Computed values

With DFT (PBEsol), we obtain for Y,H-codoped t-HfO$_2$ (P42/nmc) with 3.12% Y on the cation sublattice and 1.56% H on the anion sublattice (stress-free, Hf$_{31}$YO$_{63}$H SQS supercell, one configuration) (remark: not checked against measurements) an average high-frequency dielectric constant ε$_∞$ of 5.17. With r2SCAN meta-GGA, we obtain for magnesium and molybdenum co-doped tetragonal-phase HfO$_2$ (P42/nmc), at 6.25% and 6.25% of cation sites, respectively (stress-free, Hf$_{28}$Mg$_2$Mo$_2$O$_{64}$ SQS supercell, one configuration) (remark: not checked against measurements; the tetragonal cell is distorted, and is tetragonal only on average) an average high-frequency dielectric constant ε$_∞$ of 4.80. With DFT-LDA, we obtain for charge-compensated Ca-doped tetragonal Hf$_{0.75}$Zr$_{0.25}$O$_2$ (P42/nmc) with Ca on 3.12% of cation sites and vacancies on 1.56% of O sites (stress-free, Hf$_{23}$Zr$_8$CaO$_{63}$ SQS supercell, one configuration) (remark: not checked against measurements) an average high-frequency dielectric constant ε$_∞$ of 5.25. Calculations on monoclinic (P21/c) Hf0.5Zr0.5O2 with Sc on 6.25% of the cation sites and P on 6.25% of the cation sites (stress-free, one quasi-random Hf14Zr14Sc2P2O64 cell) with r2SCAN+rVV10 (remark: not checked against measurements) yield an average high-frequency dielectric constant ε$_∞$ of 4.55.